First-principles data

Q: What does HSE06 hybrid DFT give for Sr2InBiP (P2_1/m, monoclinic)?
A: The calculated band gap with SOC is 0.00 eV.

Q: What does r2SCAN meta-GGA give for Ti3Rh2Pd2 (C2/m, monoclinic)?
A: The real dielectric function ε_1(633 nm) is 8.1 and the imaginary dielectric function ε_2(633 nm) is 23.

Task: estimate the r²SCAN+rVV10 result for C5H9N3S (P-1, triclinic).
Answer: S 3p orbital occupancy per atom 4.5 and normalized first moment of the occupied S 3p projected density of states about the VBM -1.43 eV

Task: estimate the r2SCAN meta-GGA result for TiIrAu (Cmcm).
Answer: Fermi-level density of states 0.37 per eV per atom

Q: What does HSE06 hybrid DFT give for Na3LiTh2Se6 (C2/m)?
A: The calculated E_gap is 3.11 eV.

Q: What does r2SCAN meta-GGA give for CaYIn2 (Fm-3m, cubic)?
A: The unscreened Drude plasma energy is 5.00 eV, the lowest plasmon frequency is 11.90 eV, the total solar absorptance of an opaque surface is 40 %, the daylight transmission at 10 nm thickness is 17 % and the avg. Im ε_inter for λ from 800 to 2500 nm is 18.

Task: estimate the r2SCAN meta-GGA result for HfZr3O (Pm-3m, cubic).
Answer: Hf 5d orbital occupancy per atom 3.0, E_F-referenced center of mass of the occupied Hf 5d partial DOS -1.27 eV, Zr 4d orbital occupancy per atom 3.0, E_F-referenced center of mass of the occupied Zr 4d partial DOS -1.75 eV, O 2p orbital occupancy per atom 4.8 and E_F-referenced center of mass of the occupied O 2p partial DOS -7.00 eV

Task: estimate the r2SCAN meta-GGA result for Hf2ON2 (P2_1/m, monoclinic).
Answer: cohesive energy E_c including the spin-orbit interaction 7.25 eV atom⁻¹

Task: estimate the r2SCAN meta-GGA result for SmIrSb (Pnma, orthorhombic).
Answer: density of states at the Fermi level with spin-orbit coupling 0.49 per eV per atom

Q: What does r2SCAN meta-GGA give for Mg5Ag (P4/mmm, tetragonal)?
A: The imaginary part of the interband dielectric function at 0.5 eV is 69, the imaginary part of the interband dielectric function at 0.75 eV is 77, the imaginary part of the interband dielectric function at 1 eV is 67, the imaginary part of the interband dielectric function at 1.25 eV is 45, the imaginary part of the interband dielectric function at 1.5 eV is 28 and the imaginary part of the interband dielectric function at 2 eV is 12.

Q: What does r²SCAN+rVV10 give for RbLiUS3 (Cmcm, orthorhombic)?
A: The mean Bader basin volume V_Bader of Rb is 27.7 Å^3, the mean Bader basin volume V_Bader of Li is 3.3 Å^3, the mean Bader basin volume V_Bader of U is 19.9 Å^3 and the mean Bader basin volume V_Bader of S is 33.6 Å^3.

Q: What does r²SCAN+rVV10 give for Ba3AgAs4 (Immm)?
A: The worst-axis ρ_0λ is 701 ×10⁻¹⁶ Ω m².